Calculated properties

With r2SCAN, we obtain for Ba2ZrTiO6 [Fm-3m] a formation energy of -3.51 eV/atom. With PBE, we obtain for Ba4PbHf5O15 [P4/mmm] a formation energy of -3.24 eV/atom. With TPSS, we obtain for Nb2IrNiSi2 [R-3m] (remark: doubtful: it includes the strain energy of another functional's geometry) a formation energy of -0.11 eV/atom. With PBEsol, we obtain for Li2Ni3Ga [R-3m] a formation energy of -0.20 eV/atom.